Simulation summary

Fe3Sn4 (C2/m); r2SCAN; volumetric mass density: 8.00 g/cm3; energy above the lowest-energy combination of other phases: 117 meV/atom; crystal binding energy relative to isolated atoms: 3.75 eV/atom; DOS(EF): 0.48 per eV per atom
strontium orthostannate (Cmce); r2SCAN; volumetric mass density: 5.71 g/cm3; energy above the lowest-energy combination of other phases: -10 meV/atom; crystal binding energy relative to isolated atoms: 5.24 eV/atom
MgRuRhIrGeSi (Pnma); r2SCAN; volumetric mass density: 10.56 g/cm3; crystal binding energy relative to isolated atoms: 5.38 eV/atom; DOS(EF): 0.296 per eV per atom
CaAl2Te4 (I422); r2SCAN; volumetric mass density: 4.47 g/cm3; energy above the lowest-energy combination of other phases: 37 meV/atom; crystal binding energy relative to isolated atoms: 3.54 eV/atom
bismuth arsenide (R32); r2SCAN+D4; volumetric mass density: 7.66 g/cm3; DOS(EF): 0.25 per eV per atom
Al2As4SnZn (I-4); r2SCAN; volumetric mass density: 4.65 g/cm3; energy above the lowest-energy combination of other phases: 5 meV/atom; crystal binding energy relative to isolated atoms: 3.36 eV/atom
BiInS3 (P21/m); r2SCAN+rVV10; volumetric mass density: 5.62 g/cm3; energy above the lowest-energy combination of other phases: 29 meV/atom; crystal binding energy relative to isolated atoms: 3.46 eV/atom
Ga2Mn2S5 (P-3m1); r2SCAN; volumetric mass density: 3.73 g/cm3; crystal binding energy relative to isolated atoms: 3.93 eV/atom [experiment: density = 3.73 g/cm³ (trigonal)]